Q: What does r2SCAN meta-GGA give for BaInGeH (space group P3m1)?
A: The magnetic moment is 0.00 μB per atom.